Simulation summary

We ran r²SCAN on HSE06 geometries on Ga replacing Al neighboring Mg replacing Al in wurtzite AlN (charge 0, spin 1/2, about Cs symmetry, nucleus: N with 3 Al at 1.84 to 1.88 Å and 1 Mg at 1.99 Å, 3.31 Å from the atom with the most spin, mean of 2 alike) (remark: in a test radical the isotropic part was over 25% off the all-electron value) and found that its isotropic ¹⁴N hfcc is 2.69 MHz and its nitrogen-14 anisotropic hyperfine parameter (A∥ − a)/2 is 2.69 MHz.
We ran PBEsol on HSE06 geometries on O replacing N neighboring the H interstitial in h-BN in P6₃/mmc (at the measured lattice, charge +1, spin 1/2, about Cs symmetry, nucleus: N with 3 B at 1.46 Å, 1.81 Å from the atom with the most spin) and found that its isotropic ¹⁴N hfcc is 17.0 MHz, its nitrogen-14 anisotropic hyperfine parameter (A∥ − a)/2 is 7.89 MHz, its ¹⁴N NQCC is 1.03 MHz and its spin density integrated over the atom's Voronoi cell is 0.146 electrons.
When Al replacing Ga neighboring Mg replacing Ga in wurtzite GaN in P6₃mc (charge 0, spin 1/2, about C1 symmetry, nucleus: N with 3 Ga at 1.90 to 1.91 Å and 1 Mg at 2.04 Å, 3.34 Å from the atom with the most spin) is calculated with DD-PBE0 on HSE06 geometries (remark: may not be the lowest state of this charge; not fully relaxed; the cell is far too small for this state), the isotropic ¹⁴N hfcc is 0.58 MHz, the nitrogen-14 anisotropic hyperfine parameter (A∥ − a)/2 is 1.64 MHz, the ¹⁴N NQCC is -1.89 MHz and the spin density integrated over the atom's Voronoi cell is 0.030 electrons.
When Hf on Si's site next to Mg on Si's site in β-Si3N4 in P63/m (charge -1, spin 1/2, about Cs symmetry, nucleus: N with 3 Si at 1.75 to 1.77 Å, 2.86 Å from the atom with the most spin, mean of 2 alike) is calculated with DD-PBE0 on HSE06 geometries, the isotropic ¹⁴N hfcc is 6.74 MHz, the nitrogen-14 anisotropic hyperfine parameter (A∥ − a)/2 is 4.50 MHz, the ¹⁴N NQCC is -1.44 MHz and the spin density integrated over the atom's Voronoi cell is 0.078 electrons.